1. ZrO2(-111) (monoclinic, clean surface), ordered monolayer of the carboxylic acid C3H6O2 (R-COOH → RCOO* + H*, R = ethyl, H* on a surface anion), 2.25 molecules per nm², 1 per cell: r2SCAN+rVV10 on rev-vdW-DF2 geometries (remark: this kind of calculation missed its lab check; such changes were mostly too negative) work function change upon coating (vacuum level shift, no band bending) -1.48 eV
2. clean (111) surface of platinum, one impact of a neutral 14.3 eV Xe atom, incident at 45° from the normal, on a line that passes 1.61 Å from Pt at the top and 0.84 Å from Pt at the top, slab at 0 K: r2SCAN molecular dynamics (remark: not checked against measurements; one trajectory, not a mean) KE of reflected Xe 9.55 eV, fraction of incident energy retained by the reflected Xe 66.8 %, θ_out of reflected Xe w.r.t. the surface normal 61 °, deflection angle of the reflected Xe from its incoming direction 74 °
3. breaking of the Ti-O bond in a cluster model of TiO2, Ti(OH)2F-OTi(OH)3, on reaction with H3PO4 in the aqueous phase, 3 further explicit waters, etchant at 1 mol/L, a path on which the metal first binds the new group: r2SCAN-D4/SMD//B3LYP-D4 (remark: this method missed its lab check; no saddle was found, so a constrained structure stands in for it; includes the metal's uptake of water; the metal may hold too few waters; forms with a further bridge, which can be much lower, were left out) Gibbs energy ΔG of the Ti–O bond-breaking transition state TS3 at 25 °C referenced to infinitely separated reactants 3.1 kJ/mol
4. an antiparallel bilayer of WS2 on MoS2 in AbA CbC stacking, sites lettered from the bottom, anions in capitals, strained to a common lattice, doped by two symmetric gates, carriers at 300 K, atoms held fixed: LDA (remark: not checked against measurements) fraction of carriers in layer 1 from the bottom at an electron density of 0.3×10¹³ cm⁻² 0.79, fraction of carriers in layer 2 from the bottom at an electron density of 0.3×10¹³ cm⁻² 0.21, fraction of carriers in layer 1 from the bottom at an electron density of 1×10¹³ cm⁻² 0.76, fraction of carriers in layer 2 from the bottom at an electron density of 1×10¹³ cm⁻² 0.24, fraction of carriers in layer 1 from the bottom at an electron density of 3×10¹³ cm⁻² 0.70, fraction of carriers in layer 2 from the bottom at an electron density of 3×10¹³ cm⁻² 0.30
5. pair of neutral Sn and Te atoms in vacuum, lowest electronic state found, head-on collision, by centre-of-mass energy: scalar-relativistic Hartree-Fock (remark: not checked against measurements) r_min at 1 eV 2.081 angstrom, r_min at 3 eV 1.988 angstrom, r_min at 10 eV 1.800 angstrom, r_min at 30 eV 1.557 angstrom, r_min at 100 eV 1.259 angstrom, r_min at 300 eV 1.006 angstrom
6. scission of surface-bound CHCHCHC into surface-bound C2H2 and CHC on the Al/Rh termination of RhAl(110): RPBE//rev-vdW-DF2 (remark: not checked against measurements) reaction energy relative to isolated adsorbed species, without coadsorbate interactions 0.04 eV
7. single Rh atom on suspended monolayer h-BN with a six-atom nanopore (one ring missing), 6 rim atoms each saturated by one H, where it lands: r2SCAN+rVV10 Bader partial charge of rhodium 0.12 e, m_Hirshfeld(Rh) 0.93 μ_B, M_tot 1 μ_B, minimum Rh–N distance 2.18 angstrom, minimum Rh–B distance 2.20 angstrom
8. thermal ALD of NiSi on Ni/Si-terminated NiSi(111) from Ni(CH2CHCH2)Cp, then SiH4, then H2, doses: 10 Pa for 2 s then 100 Pa for 10 s then 100 Pa for 10 s, with 5 s purges: a mean-field microkinetic model on r2SCAN+rVV10//rev-vdW-DF2 (worse than guessing on published processes) (remark: this model missed its lab check; the model has no sink for the precursor's carbon, so any that stays limits growth; no growth of NiSi, with solid SiC favoured; that may be false, as this functional puts deposition too far uphill) net growth per cycle (GPC) of Ni at 300 °C 0.045 atoms/nm², net growth per cycle (GPC) of Si at 300 °C 0.091 atoms/nm², net growth per cycle (GPC) of Ni at 400 °C 0.12 atoms/nm², net growth per cycle (GPC) of Si at 400 °C 0.25 atoms/nm²
9. a free-standing (11-20) film of 6 cation layers cut from α (corundum, R-3c) Ga2O3, indexed on a 5.0 × 5.0 × 13.4 Å cell, with 4 H2O taken up on each face per 39 Å² cell: r2SCAN+rVV10 (remark: not checked against measurements; some molecules are loosely bound and turn easily; sensitive to the arrangement of H) average Bader charge per cation in cation layer 1 from the higher-E_vac surface 1.99 e, average Bader charge per cation in cation layer 2 from the higher-E_vac surface 1.98 e, average Bader charge per cation in cation layer 3 from the higher-E_vac surface 1.98 e, average Bader charge per cation in cation layer 4 from the higher-E_vac surface 1.98 e, average Bader charge per cation in cation layer 5 from the higher-E_vac surface 1.98 e, average Bader charge per cation in cation layer 6 from the higher-E_vac surface 1.99 e
10. gas-phase dissociative ionization e⁻ + In(SiMe3)Cl2 → In(SiMe3)Cl + Cl⁺ + 2 e⁻: ωB97M-V//ωB97X-D3(BJ) (remark: not checked against measurements) minimum energy thermochemically required for the reaction at 0 K 16.99 eV
11. Ta in Im-3m, in uniaxial strain normal to (100), lateral lattice held: r²SCAN (remark: past the first instability in r2SCAN) true stress at 57% tensile strain 35.5 GPa, true stress at 60% tensile strain 35.3 GPa, true stress at 63% tensile strain 35.2 GPa, true stress at 66% tensile strain 35.1 GPa, true stress at 69% tensile strain 35.0 GPa
12. LiMgPdSb in F-43m, r2SCAN structure: LAK + Boltzmann transport with a constant relaxation time (remark: the same calculation in r2SCAN missed its lab check on Hall coefficients for a constant mean free path; the lattice has imaginary phonons at 295 K in one or more functionals) ordinary low-field Hall coefficient RH at 295 K (negative for electrons) 32.8 ×10⁻¹⁰ m³/C
13. GaAl7N8 in Cm, W on Ga's site, an ordered alloy: r2SCAN with HSE06 band edges most positive stable charge 3 e
14. uncharged aqueous species [Ti(OH)4(H2O)2], octahedral, singlet: ωB97M-V/SMD//B3LYP-D4 with 12 explicit outer waters mean net charge of the outer water shell from IAO population analysis 0.02 e
15. oxygen vacancy with adjacent nitrogen substitution (2 N for 2 O) close to the interface of amorphous SiO2 on amorphous InGaZnO4 (model 2), 1.2 Å into the amorphous InGaZnO4 from interface 1: HISS (remark: one site in one model; the defect moves or rebonds away from this site; a nearby site is lower; a lower structure may be missing; includes a wider rearrangement of the stack; not checked against measurements) reaction energy for passivation with N2 and O2 molecules as sources and sinks of atoms (negative if exothermic), EF at mid-gap of amorphous InGaZnO4 8.89 eV
16. gaseous SiH2(SH), name: dihydrido(sulfanyl)silicon: ωB97M-V without VV10//ωB97X-D3(BJ) (remark: not checked against measurements) electronic contribution to the mean static polarizability 8.23 Å3